With HSE06 on r2SCAN geometries, we obtain for an H atom (of a hydroxyl; nearest O at 0.981 and 1.80 Å; its O has In at 2.08 Å (which has 6 O), In at 2.16 Å (5 O)) at interstitial H (charge -1; as a hydroxyl; nearest metals Ga at 2.4 Å, Ga at 2.4 Å, In at 2.6 Å, In at 2.7 Å and In at 2.9 Å) in amorphous InGaZnO4 quenched at 3 K/ps (remark: such values missed their lab check, which had only other elements; a learned potential made the glass; metals trap two of the electrons, and in HSE06 such forms are almost never as stable as charge +1) a C_Q(²H) of 0.238 MHz and an electric field gradient asymmetry parameter of 0.08.